DFT results

rhombohedral perovskite lanthanum aluminium oxide, calcium–hafnium complex (Ca(La)–Hf(Al)), ground-state configuration in each charge state by DD-r2SCAN (remark: rough, as the host's stress is far from linear; depends on the cell's size; not checked against measurements) → linear pressure coefficient of ε(+1/0) − E_VBM -7 meV/GPa, pressure coefficient of EC − ε(+1/0) -2 meV/GPa
quartz (silicon(IV) oxide) (No. 154), oxygen–silicon divacancy (Vac(O)–Vac(Si)), ground-state configuration in each charge state by DFT (r2SCAN) (remark: depends on the cell's size; not checked against measurements) → linear pressure coefficient of ε(0/-1) − E_VBM 68 meV/GPa, pressure coefficient of EC − ε(0/-1) 25 meV/GPa